Simulation summary

Compound, System, Theory, Remark, Minimum log10 ratio of the uptake rate on Cu(111) to that on SiOCH at 400 °C, Minimum log10 ratio of the uptake rate on Cu(111) to that on SiOCH at 550 °C, "log10(uptake rate on Cu(111) / uptake rate on SiOCH) at 400 °C, upper limit", "log10(uptake rate on Cu(111) / uptake rate on SiOCH) at 550 °C, upper limit"
"bare Cu(111) vs. methylated amorphous SiO2 standing in for SiOCH, σ(Si-CH3) = 2.8 nm⁻², σ(OH) = 1.4 nm⁻²", "initial uptake of TaCl5 after the inhibitor (dimethylamino)trimethylsilane (100 Pa; a full layer wherever it stays), precursor partial pressure 10 Pa", transition-state theory on r2SCAN+rVV10 (no better than guessing on published processes), "this method missed its lab check on sticking probabilities; first steps on ideal surfaces, not a film's selectivity; one patch of a glass that a learned potential made; the limits are for a further step that takes 1 s or no time; the slab may have a lower form; this approach missed its lab check on selectivity", 11.7, 7.4, 13.9, 12.1